According to r2SCAN+rVV10, C3I3Sb3 (R-3c) (at 3 GPa) has a calculated band gap of 1.0 eV.